Calculated properties

1. rocksalt AlN co-doped with 4.17% Zn on the cation sublattice and 4.17% O on the anion sublattice, zero pressure, one Al46Zn2N46O2 SQS: r2SCAN+rVV10 (remark: not checked against measurements) unit-cell dimension a 4.046 Å